Task: estimate the r²SCAN+SOC result for bcc tantalum metal(001) (14.8 Å film).
Answer: density of states within about 0.2 eV of the Fermi level 0.981 states/eV per atom

Task: estimate the HSE06 hybrid DFT result for Ba2RhNi2(11-20) (space group R-3m) (6.3 Å film).
Answer: density of states within about 0.2 eV of the Fermi level 0.785 states/eV per atom